DFT results

When Ho2S3 (P21/m) is measured, the band gap is 2.58 eV (monoclinic).
Task: estimate the HSE06 hybrid DFT result for holmium(III) sulfide (P2₁/m, no. 11) (remark: 4f levels left out).
Answer: calculated min. direct gap 2.30 eV

Task: estimate the HSE06 hybrid DFT result for MnGa₂PuO₈ (Cmmm, no. 65).
Answer: calculated min. direct gap 2.05 eV

Q: What does HSE06 hybrid DFT give for K3Mo2O6F3 (P63/mmc)?
A: The calculated min. direct gap is 5.35 eV and the calculated Eg (with SOC) is 5.34 eV.

Task: estimate the HSE06 hybrid DFT result for Al₂GeS₄ (C2/m, no. 12).
Answer: calculated min. direct gap 2.07 eV and calculated Eg (with SOC) 0.93 eV

Task: estimate the HSE06 hybrid DFT result for LiSr2ScB4O10 (P21/c).
Answer: calculated min. direct gap 6.76 eV and calculated Eg (with SOC) 6.76 eV

Q: What does HSE06 hybrid DFT give for C₃H₆KO₇P (P2₁2₁2₁, no. 19)?
A: The calculated min. direct gap is 6.71 eV and the calculated Eg (with SOC) is 6.71 eV.

Q: What does r2SCAN meta-GGA give for Ba₇H₁₂I₂ (P-6, no. 174)?
A: The calculated min. direct gap is 3.64 eV and the calculated Eg (with SOC) is 3.46 eV.

Task: estimate the HSE06 hybrid DFT result for Pb₃MgBr₈ (R-3m, no. 166).
Answer: calculated min. direct gap 3.70 eV, calculated Eg (with SOC) 3.18 eV and calculated SOC-corrected minimum direct gap 3.18 eV

Q: What does r2SCAN+rVV10 give for C₃₀H₃₀CoF₆N₆O₂ (P-1, no. 2)?
A: The calculated min. direct gap is 1.50 eV.

Task: estimate the HSE06 hybrid DFT result for KAuH₃ (I4/mmm, no. 139).
Answer: calculated min. direct gap 2.50 eV, calculated Eg (with SOC) 2.44 eV and calculated SOC-corrected minimum direct gap 2.46 eV

Task: estimate the HSE06 hybrid DFT result for KYZnCl₆ (P-31c, no. 163).
Answer: calculated min. direct gap 5.99 eV and calculated Eg (with SOC) 5.97 eV

Task: estimate the HSE06 hybrid DFT result for NaAgZr₂F₁₁ (P-1, no. 2).
Answer: calculated min. direct gap 3.16 eV